Calculated properties

| compound | case | theory | remark | Gibbs energy barrier at 25 °C (largest rise from the reactants or any minimum reached first) [kJ/mol] | log10 of the Eyring rate per bond in s⁻¹ (25 °C, in pure water) |
|---|---|---|---|---|---|
| aqueous cleavage of the Si-H bond of SiH2(CH3)-H (a cluster model of hydrogen-rich SiC or SiCO) by water | model with 3 extra explicit waters, reacting directly in pure water without forming an adduct | PBE0-D3(BJ)/SMD//B3LYP-D4 | this method missed its lab check | 126.9 | -9.4 |